With r²SCAN, we obtain for the tetragonal polymorph of HfO2 (P42/nmc) with 12.5% of its cation sites taken by La and 12.5% by Nb (zero pressure, one Hf24La4Nb4O64 SQS) (remark: the same calculation in r2SCAN+rVV10 missed its lab check; the tetragonal cell is distorted, and is tetragonal only on average) a mean static permittivity (at fixed strain) of 29.2, a lowest principal static permittivity (at fixed strain) of 20.0, a middle principal static permittivity (at fixed strain) of 30.5 and a highest principal static permittivity (at fixed strain) of 37.2. With r²SCAN, we obtain for polar orthorhombic (Pca2_1) HfO2, V on 12.5% of cation sites, compensating cation vacancies on 3.12% of cation sites (zero pressure, one Hf27V4O64 SQS) a mean static permittivity (at fixed strain) of 26.8, a static permittivity along the long axis a (at fixed strain) of 22.7, a static permittivity along b (at fixed strain) of 27.7 and a static permittivity along the polar axis c (at fixed strain) of 29.8. Calculations on monoclinic P21/c Hf0.5Zr0.5O2 with 12.5% of the cation sites substituted by V and 3.12% left vacant for charge compensation (zero pressure, one Zr14Hf13V4O64 SQS) with r²SCAN yield a mean static permittivity (at fixed strain) of 21.1, a lowest principal static permittivity (at fixed strain) of 17.4, a middle principal static permittivity (at fixed strain) of 22.0 and a highest principal static permittivity (at fixed strain) of 23.9. With r²SCAN+rVV10, we obtain for monoclinic (P21/c) HfO2 with Gd on 3.12% of cation sites and F on 1.56% of anion sites (zero pressure, one Hf31GdO63F SQS) a mean static permittivity (at fixed strain) of 17.2, a lowest principal static permittivity (at fixed strain) of 14.2, a middle principal static permittivity (at fixed strain) of 18.0 and a highest principal static permittivity (at fixed strain) of 19.5. Calculations on anatase TiO2:Mg,Ta (4 Mg and 8 Ta at Ti sites, 12-formula-unit cell) (lowest-energy configuration in the search, zero-stress geometry, symmetry P-1, a ≤ b along the parent anatase axes, single-domain crystal at constant strain, 0 K) with GGA-PBEsol (remark: the same calculation in r2SCAN+rVV10 missed its lab check) yield a mean static permittivity of 19.7, a static permittivity along a of 21.6, a static permittivity along b of 24.5 and a static permittivity along c of 13.1. Calculations on the polar Pca2₁ phase of Hf0.5Zr0.5O2 with 3.12 cat.% Ca and compensating vacancies on 1.56% of O sites (film orientation (001), +3% biaxial strain, Zr16Hf15CaO63 simulation cell, one quasi-random structure) with r²SCAN+rVV10 (remark: not checked against measurements) yield a mean static permittivity (at fixed strain) of 27.3, a static permittivity normal to the film (at fixed strain) of 28.7, a mean optical permittivity of 4.81, a static permittivity along the long axis a (at fixed strain) of 21.5, a static permittivity along b (at fixed strain) of 31.6 and a static permittivity along the polar axis c (at fixed strain) of 28.7. Calculations on the polar Pca2₁ phase of Hf0.5Zr0.5O2 with 3.12 cat.% Zn and compensating vacancies on 1.56% of O sites (film orientation (001), +2% biaxial strain, Zr16Hf15ZnO63 simulation cell, one quasi-random structure) with r²SCAN+rVV10 (remark: not checked against measurements) yield a mean static permittivity (at fixed strain) of 25.2, a static permittivity normal to the film (at fixed strain) of 26.4, a mean optical permittivity of 4.84, a static permittivity along the long axis a (at fixed strain) of 21.0, a static permittivity along b (at fixed strain) of 28.2 and a static permittivity along the polar axis c (at fixed strain) of 26.4. Calculations on perovskite SrTiO3 with 1 Zn and 2 Nb both substituting for Ti per 8 formula units (stress-free P1 cell, most stable ordering found, pseudocubic frame with a ≤ b ≤ c, single-domain state at 0 K, strain held fixed) with GGA-PBEsol (remark: the same calculation in r2SCAN+rVV10 missed its lab check; a very soft mode makes the permittivity uncertain along one axis; functionals give different space groups; the cell is polar, so this may be a frozen ferroelectric's response; omits the quantum motion that keeps real SrTiO3 non-polar) yield a mean static permittivity of 260, a static permittivity along a of 377, a static permittivity along b of 300 and a static permittivity along c of 102. With LDA, we obtain for sub-stoichiometric tetragonal ZrO2 (P42/nmc) with 1.56% uncompensated vacancies on O sites (constrained to polar-phase (111) (ε_biaxial = +2%), own most stable orientation, Zr32O63 per cell) (remark: the same calculation in r2SCAN+rVV10 missed its lab check; functionals disagree widely) a mean static permittivity (at fixed strain) of 50.7, a static permittivity normal to the film (at fixed strain, with its fourfold axis at about 55° to the film's normal) of 30.9, a lowest principal static permittivity (at fixed strain) of 19.2, a middle principal static permittivity (at fixed strain) of 41.4 and a highest principal static permittivity (at fixed strain) of 91.5. With GGA-PBEsol, we obtain for the P21/c monoclinic phase of ZrO2 with Ga dopants at 6.25% of cation sites and charge-neutralizing O vacancies at 1.56% of sites (epitaxially strained to the (111) plane of the polar phase at +3% biaxial strain, in its own lowest-energy orientation, single Zr30Ga2O63 SQS) (remark: not checked against measurements) a mean static permittivity (at fixed strain) of 23.1, a static permittivity normal to the film (at fixed strain, with its long axis at about 55° to the film's normal, its twofold axis at about 55° to the film's normal and the normal within its obtuse angle) of 22.4, a mean optical permittivity of 5.38, a lowest principal static permittivity (at fixed strain) of 19.5, a middle principal static permittivity (at fixed strain) of 23.1 and a highest principal static permittivity (at fixed strain) of 26.6. With LDA, we obtain for a periodic (001) heterostructure of rutile-structured TiO2 and ZrO2 (1 and 1 cation planes in turn, stress-free, space group Cmc21, the ideal rutile cell's axes a ≤ b, single domain at 0 K and fixed strain) (remark: the same calculation in r2SCAN+rVV10 missed its lab check; the cell is polar, so this may be a frozen ferroelectric's response; undoped rutile TiO2 comes out much too soft) a mean static permittivity of 42.1, a static permittivity normal to the layers of 44.2, a static permittivity along a of 41.0, a static permittivity along b of 41.0 and a static permittivity along c of 44.2. With GGA-PBEsol, we obtain for the tetragonal polymorph of ZrO2 (P42/nmc) with titanium replacing 6.25% of the host cations (epitaxially strained to the (111) plane of the polar phase at -2% biaxial strain, in its own lowest-energy orientation, single Zr30Ti2O64 SQS) (remark: the same calculation in r2SCAN+rVV10 missed its lab check; linear only in small fields) a mean static permittivity (at fixed strain) of 46.1, a static permittivity normal to the film (at fixed strain, with its fourfold axis at about 55° to the film's normal) of 57.4, a lowest principal static permittivity (at fixed strain) of 20.4, a middle principal static permittivity (at fixed strain) of 46.3 and a highest principal static permittivity (at fixed strain) of 71.5. Calculations on the tetragonal polymorph of Hf0.5Zr0.5O2 (P42/nmc) with tin replacing 37.5% of the host cations (zero pressure, one Sn12Hf10Zr10O64 SQS) with r²SCAN+rVV10 (remark: this method missed its lab check; the tetragonal cell is distorted, and is tetragonal only on average; the cell is held, and may deform if free; linear only in small fields) yield a mean static permittivity (at fixed strain) of 43.1, a lowest principal static permittivity (at fixed strain) of 15.6, a middle principal static permittivity (at fixed strain) of 48.3 and a highest principal static permittivity (at fixed strain) of 65.6. Calculations on HfO2 with the monoclinic P21/c structure and 3.12% cationic substitution by Si (zero pressure, one Hf31SiO64 SQS) with LDA yield a mean static permittivity (at fixed strain) of 17.7, a lowest principal static permittivity (at fixed strain) of 14.7, a middle principal static permittivity (at fixed strain) of 18.1 and a highest principal static permittivity (at fixed strain) of 20.4. Calculations on the P21/c monoclinic phase of HfO2 with Tm dopants at 12.5% of cation sites and charge-neutralizing O vacancies at 3.12% of sites (zero pressure, one Hf28Tm4O62 SQS) with LDA yield a mean static permittivity (at fixed strain) of 17.0, a lowest principal static permittivity (at fixed strain) of 14.7, a middle principal static permittivity (at fixed strain) of 17.4 and a highest principal static permittivity (at fixed strain) of 19.0. Calculations on a rutile TiO2 supercell (8 formula units) containing 1 oxygen vacancy and 2 Ga substituting for Ti (fully strained single-domain (110) epilayer on SnO2, lowest-energy configuration sampled, SG P1, axes as in ideal rutile, a ≤ b, at 0 K and constant strain) with GGA-PBEsol (remark: the same calculation in r2SCAN+rVV10 missed its lab check; for one orientation of the dopants; the cell is polar, so this may be a frozen ferroelectric's response; undoped rutile TiO2 comes out much too soft) yield a mean static permittivity of 38.2, a static permittivity normal to the film of 35.0, a static permittivity along a of 35.0, a static permittivity along b of 38.3 and a static permittivity along c of 41.2.